DFT results

TaCrC$_2$ (#166)
functional: SCAN
density of states at the Fermi level: 0.346 states/eV per atom
mean Fermi velocity: 5.242 10⁵ m/s
spin polarisation near the Fermi level: 31.13 %
largest spin moment on one atom: 2.346 μB

MgCdCl4, sheet
functional: PBE+D3
lowest optical phonon at the zone centre (negative if imaginary): 71.89 cm⁻¹